Computed values

Calculations on intermetallic Pt₂Ag₃Au₄ (C2/m) with r2SCAN yield a density of electronic states at εF of 0.27 per eV per atom.

Calculations on BaPt₂GeSb (P2₁/m) with r2SCAN yield a density of electronic states at εF of 0.44 per eV per atom.

Calculations on the barium yttrium niobium oxide Ba₄YNb₃O₁₂ (Im3̄m) with r2SCAN yield a density of electronic states at εF of 0.29 per eV per atom.

With r2SCAN+rVV10, we obtain for intermetallic Ba₂PtBi₅ (I4mm) a density of electronic states at εF of 0.38 per eV per atom.

With r2SCAN, we obtain for BaLaAu2Zn2 (P-3m1) a density of electronic states at εF of 0.51 per eV per atom.

With r2SCAN, we obtain for Mo2Al13 (P-1) a density of electronic states at εF of 0.24 per eV per atom.

With r2SCAN+U, we obtain for CuPtAsO6 (C2/c) a density of electronic states at εF of 0.29 per eV per atom.

Calculations on HfPd8Zn2 (C2/m) with r2SCAN yield a density of electronic states at εF of 0.50 per eV per atom.

With r2SCAN, we obtain for V7Ga3H2 (Cmmm) a density of electronic states at εF of 0.48 per eV per atom.

Calculations on ordered Ni₃Ge₀.₂₅Si₀.₇₅ (P4/mmm) with r2SCAN yield a density of electronic states at εF of 0.51 per eV per atom.

Calculations on intermetallic La₄MgZn₂Ga (R3̄m) with r2SCAN yield a density of electronic states at εF of 1.09 per eV per atom.

With r2SCAN, we obtain for the tantalum copper silicide Ta₂CuSi (Amm2) a density of electronic states at εF of 0.39 per eV per atom.